Simulation summary

| Crystal | Symmetry | Theory | Remark | Result |
|---|---|---|---|---|
| La2CoGaSb | P4/mmm | r²SCAN+rVV10 | - | lightness in the CIE L*a*b* color space 75; CIELAB a* 1; b* 2; metric chroma C*_ab 2 |
| ferric phosphite (Fe2(HPO3)3) | P63/m | r²SCAN+U shifted to the HSE06 gap | - | energy at which direct absorption first reaches 1 per micrometre 4.21 eV; calculated onset–gap separation (E_onset − E_gap) 0.05 eV; energy at which direct absorption first reaches 10 per micrometre 4.26 eV; optical absorption coefficient for vertical transitions at a wavelength of 589 nm 0.00 per μm; ideal solar cell efficiency for a 0.5 μm thick absorber with direct absorption only 0.0 % |
| CoPt4 | I4/mmm | DFT (r2SCAN) | - | lightness in the CIE L*a*b* color space 88; CIELAB a* 1; b* 4; metric chroma C*_ab 4 |
| Ca2RhIr3As4 | P-4m2 | DFT (r2SCAN) | - | ρ × λ (worst axis) 95.0 ×10⁻¹⁶ Ω m² |
| Au2Zn2Sn | I4/mmm | DFT (r2SCAN) | - | Sn 5p orbital occupancy per atom 2.8; band center ε_5p − E_F of occupied Sn states -3.42 eV |
| ZrVIr | Amm2 | DFT (r2SCAN) | - | shortest V–Ir distance 2.54 angstrom; V–V nearest-neighbor distance 2.59 angstrom; shortest Zr–Ir distance 2.92 angstrom; shortest Zr–V distance 2.98 angstrom |
| Hf6PtBi2 | P-62m | DFT (r2SCAN) | metallic, and in good metals electrons carry most of the heat | ratio of bulk modulus to shear modulus 2.03; longitudinal elastic wave velocity (v_l) 3.84 km/s; shear wave velocity 2.09 km/s; Debye sound velocity v_D 2.34 km/s; T_D 248 K; minimum lattice contribution to the thermal conductivity 0.57 W/(m·K) |
| Sc2RuPdGa4 | Amm2 | DFT (r2SCAN) | - | absorption cross section per particle volume (C_abs/V) for a small sphere immersed in water, 400 to 700 nm 16 μm²/μm³; absorption cross section per particle volume (C_abs/V) for a small sphere immersed in water, 700 to 1350 nm 6.2 μm²/μm³ |
| YCuSn2 | P4/nmm | DFT (r2SCAN) | - | mean Bader basin volume V_Bader of Y 16.4 Å3; mean Bader basin volume V_Bader of Cu 16.2 Å3; mean Bader basin volume V_Bader of Sn 28.6 Å3 |
| SrLaNb2O8 | I-4 | DFT (r2SCAN) | - | magnetic moment per atom 0.08 μ_B/atom |
| LaPtAgAl2 | P4/nmm | DFT (r2SCAN) | - | imaginary part of the dielectric constant due to interband transitions at 0.5 eV 74; imaginary part of the dielectric constant due to interband transitions at 0.75 eV 51; imaginary part of the dielectric constant due to interband transitions at 1 eV 29; imaginary part of the dielectric constant due to interband transitions at 1.25 eV 23; imaginary part of the dielectric constant due to interband transitions at 1.5 eV 22; imaginary part of the dielectric constant due to interband transitions at 2 eV 13 |
| C2H6AuO2PS2 | P-1 | r²SCAN+rVV10 | - | Au 5d orbital occupancy per atom 9.6; occupied Au 5d band center relative to the valence band maximum -2.93 eV; H 1s orbital occupancy per atom 0.6; occupied H 1s band center relative to the valence band maximum -5.62 eV; C 2p orbital occupancy per atom 3.0; occupied C 2p band center relative to the valence band maximum -6.19 eV |
| Cs4FeSe4 | P42/nmc | r²SCAN+rVV10 | - | local magnetic moment on Fe 3.19 μB; local magnetic moment on Se 0.05 μB |
| HfTiAgAu | P4mm | DFT (r2SCAN) | - | single-crystal elastic constant C11 174 GPa; single-crystal elastic constant C12 114 GPa; single-crystal elastic constant C13 107 GPa; single-crystal elastic constant C33 191 GPa; single-crystal elastic constant C44 79.4 GPa; single-crystal elastic constant C66 98.9 GPa |
| MgNi3Si6 | R-3m | DFT (r2SCAN) | - | Ni 3d orbital occupancy per atom 8.9; band center ε_3d − E_F of occupied Ni states -3.64 eV; Si 3p orbital occupancy per atom 3.0; band center ε_3p − E_F of occupied Si states -4.67 eV |
| Ti4W2Ge5 | Ibam | DFT (r2SCAN) | - | mean Bader basin volume V_Bader of Ti 11.0 Å3; mean Bader basin volume V_Bader of W 16.6 Å3; mean Bader basin volume V_Bader of Ge 19.1 Å3 |
| barium zirconium selenide (BaZrSe3) | Pm-3m | r²SCAN with spin–orbit coupling | - | linear spin-splitting coefficient of the conduction band 0.00 eV Å |
| NbCo4Al5 | P4/mmm | DFT (r2SCAN) | - | single-crystal elastic constant C11 309 GPa; single-crystal elastic constant C12 102 GPa; single-crystal elastic constant C13 121 GPa; single-crystal elastic constant C33 254 GPa; single-crystal elastic constant C44 149 GPa; single-crystal elastic constant C66 122 GPa |
| phosphorus(III) oxide (P4O6) | P21/m | r²SCAN+rVV10 | elastically unstable | single-crystal elastic constant C44 9.8 GPa; single-crystal elastic constant C55 8.4 GPa; single-crystal elastic constant C66 5.3 GPa; single-crystal elastic constant C15 0.8 GPa; single-crystal elastic constant C25 3.5 GPa; single-crystal elastic constant C35 -4.6 GPa |
| RbKZn2AsP | P3m1 | r²SCAN+rVV10 | - | As 4s orbital occupancy per atom 1.8; occupied As 4s band center relative to the valence band maximum -10.56 eV; As 4p orbital occupancy per atom 4.7; occupied As 4p band center relative to the valence band maximum -2.17 eV; P 3p orbital occupancy per atom 4.7; occupied P 3p band center relative to the valence band maximum -2.25 eV |
| Fe6CoRh | Cmmm | DFT (r2SCAN) | - | imaginary part of the dielectric constant due to interband transitions at 3 eV 17; imaginary part of the dielectric constant due to interband transitions at 5 eV 6.4 |
| CsAgZnI4 | P21/m | r²SCAN+rVV10 | - | mean Bader basin volume V_Bader of Cs 41.0 Å3; mean Bader basin volume V_Bader of Ag 24.2 Å3; mean Bader basin volume V_Bader of Zn 14.9 Å3; mean Bader basin volume V_Bader of I 48.2 Å3 |
| AgCd2AlTe4 | I-42m | r²SCAN+rVV10 | - | energy separation ΔE to the next valence band 0.04 eV |
| Na2CuSe2 | Cmc21 | DFT (r2SCAN) | - | shortest Cu–Se distance 2.41 angstrom; shortest Na–Se distance 2.83 angstrom |